{"formula": "K3PO4", "sg": "Pnma", "xc": "r²SCAN", "rms vibrational amplitude of K in the a direction at 298 K [Å]": 0.130, "rms displacement of K along the b axis at 298 K [Å]": 0.127, "rms displacement of K along c at 298 K [Å]": 0.131, "rms vibrational amplitude of P in the a direction at 298 K [Å]": 0.095, "rms displacement of P along the b axis at 298 K [Å]": 0.090, "rms displacement of P along c at 298 K [Å]": 0.094}
{"formula": "kagome LuV6Sn6", "xc": "r²SCAN", "remark": "has imaginary modes; without LO-TO splitting", "ω_max(Γ) [cm-1]": 319}
{"formula": "Gd3MnAlS7", "sg": "P63", "case": "temperature: 300 K", "xc": "r²SCAN", "κL [W/mK]": 1.8, "isotopically pure κph [W/mK]": 1.8, "lattice thermal conductivity κL for 100 nm grains [W/mK]": 1.2, "phononic thermal diffusivity [mm²/s]": 0.99, "constant-volume heat capacity [MJ/(m³ K)]": 1.78, "anharmonic phonon line width in % of frequency (heat-capacity-weighted average)": 2.4}
{"formula": "perovskite NdRhO3", "sg": "Pnma", "case": "at 300 K", "xc": "r²SCAN", "κL ∥ a (within one 100 nm grain) [W/mK]": 5.7, "lattice thermal conductivity along the b axis within a single 100 nm grain [W/mK]": 5.2, "c-axis κph within one 100 nm crystallite [W/mK]": 4.9}
{"formula": "Hf", "sg": "P6/mmm", "xc": "r²SCAN", "phonon energy at 50% accumulation of the 77 K electrical resistivity [meV]": 11}
{"formula": "barium dititanate", "sg": "C2", "case": "temperature: 300 K", "xc": "r²SCAN", "κL ∥ a (within one 100 nm grain) [W/mK]": 2.0, "lattice thermal conductivity along the b axis within a single 100 nm grain [W/mK]": 2.6, "c-axis κph within one 100 nm crystallite [W/mK]": 1.9}
{"formula": "TaPd2", "sg": "Immm", "case": "temperature: 300 K", "xc": "r²SCAN", "remark": "metallic, and in good metals electrons carry most of the heat; the lattice part leaves out scattering by electrons, so may be too high", "electronic thermal conductivity from the Wiedemann–Franz law at 300 K [W/mK]": 47, "κL [W/mK]": 11, "isotopically pure κph [W/mK]": 11, "lattice thermal conductivity κL for 100 nm grains [W/mK]": 8.2, "phononic thermal diffusivity [mm²/s]": 4.2, "constant-volume heat capacity [MJ/(m³ K)]": 2.56, "anharmonic phonon line width in % of frequency (heat-capacity-weighted average)": 0.89}
{"formula": "ZnNiFeF6", "sg": "P42nm", "xc": "r2SCAN+U", "one-dimensional r.m.s. amplitude of vibration of zinc atoms at 298 K [Å]": 0.083, "one-dimensional r.m.s. amplitude of vibration of nickel atoms at 298 K [Å]": 0.077, "one-dimensional r.m.s. amplitude of vibration of iron atoms at 298 K [Å]": 0.081, "one-dimensional r.m.s. amplitude of vibration of fluorine atoms at 298 K [Å]": 0.104}
{"formula": "Na4P2Se6", "sg": "Cmce", "xc": "HSE", "high-frequency dielectric constant ε∞": 4.70, "n": 2.17, "birefringence Δn": 0.105, "reflectivity below the band gap": 0.136, "electronic polarizability [Å³ per formula unit]": 40.4}
{"formula": "NaInS2", "sg": "R-3m", "xc": "r²SCAN", "static εr": 13.8}
{"formula": "Ca2AlGeP", "sg": "P21/m", "xc": "r²SCAN", "remark": "may be too low, without LO-TO splitting", "highest lattice vibrational frequency [cm-1]": 397}
{"formula": "Ba2Fe2OS2F2", "sg": "I4/mmm", "xc": "HSE", "high-frequency dielectric constant ε∞": 4.38, "n": 2.09, "birefringence Δn": 0.207, "reflectivity below the band gap": 0.125, "electronic polarizability [Å³ per formula unit]": 20.5}
{"formula": "In3GaN4", "sg": "Cm", "xc": "r²SCAN", "average linear CTE at 1300 K [10⁻⁶/K]": 6.2}
{"formula": "bismuth-IV", "xc": "PBEsol with spin–orbit coupling", "bulk resistivity at room temperature [uOhm cm]": 170.0, "observed": "Bi (R-3m): resistivity 120 μΩ cm (refined metal)"}
{"formula": "Sn6SiO8", "sg": "P63mc", "case": "electrons", "xc": "HSE06 with spin–orbit coupling", "thermoelectric power (TEP) at 600 K with doping of 1e+18 per cubic centimetre [μV K⁻¹]": -600, "thermoelectric power (TEP) at 600 K with doping of 1e+19 per cubic centimetre [μV K⁻¹]": -402, "thermoelectric power (TEP) at 600 K with doping of 1e+20 per cubic centimetre [μV K⁻¹]": -213, "thermoelectric power (TEP) at 600 K with doping of 1e+21 per cubic centimetre [μV K⁻¹]": -49}
{"formula": "K2GdF5", "sg": "Pnma", "xc": "r2SCAN and HSE06", "largest ωLO among the polar modes [cm-1]": 444}